Simulation summary

- WMoRu3Co3 (P-6m2), Ni substituting for Ru, 1 in 9: DFT (r2SCAN) energy of substitution -0.13 eV
- V (Im-3m), substitutional Pd dopant (Pd(V)), on 1 of 32 sublattice sites: DFT (r2SCAN) energy of substitution -0.96 eV
- chalcopyrite CdGeAs2, Pt-on-Ge substitution (Pt(Ge)), on 1 of 8 sublattice sites: BLYP (remark: doubtful: it includes the strain energy of another functional's geometry) energy of substitution 0.30 eV
- Ca4MgAg5 (P4/mmm), Cd-on-Mg substitution (Cd(Mg)), on 1 of 4 sublattice sites: DFT (LDA) (remark: doubtful: it includes the strain energy of another functional's geometry) energy of substitution 0.21 eV
- ordered Mg0.5Zn1.5LaAl2 (C222), Sn-on-Al substitution (Sn(Al)) (site 1 of 3), on 1 of 12 sublattice sites: DFT (PBEsol) energy of substitution -0.03 eV
- KTlTe5 (Cm), Pb-on-Tl substitution (Pb(Tl)), on 1 of 4 sublattice sites: r2SCAN+rVV10 energy of substitution -0.01 eV
- Hf3Zr3NbN7 (Cm), O-on-N substitution (O(N)) (site 5 of 7), on 1 of 21 sublattice sites: DFT (r2SCAN) energy of substitution -0.95 eV
- Hf8Si (I4/mmm), vanadium-on-Hf substitution (next to 10 Hf and 2 Si), on 1 of 24 sublattice sites: DFT (r2SCAN) energy of substitution 0.64 eV